First-principles data

With PBE, we obtain for C15 yttrium dialuminide (+1% biaxial strain in the (001) plane, other dimensions held) (remark: without LO-TO splitting) a highest phonon wavenumber at q = 0 (without LO–TO splitting) of 369 cm-1.